rev-vdW-DF2 gives the SiH<sub>2</sub>OC(CF<sub>3</sub>)(CHC(CF<sub>3</sub>)(O)) adsorbate on Rh(100) (remark: some starts fell apart, so it may be short-lived) a shortest O–Rh bond length between adsorbate and surface of 2.01 angstrom, a shortest C–Rh bond length between adsorbate and surface of 2.08 angstrom, a shortest Si–Rh bond length between adsorbate and surface of 2.34 angstrom, a maximum O-C bond length within the adsorbate of 1.39 angstrom, a maximum C-C bond length within the adsorbate of 1.54 angstrom and a d_O–Si of the adsorbed species of 1.77 angstrom.